Calculated properties

Formula; Space group; Case; Functional; Cell volume per atom [A^3/atom]
Mo2Si5C7; R3m; at 2 GPa; SevenNet-l3i5 (machine-learned potential); 11.1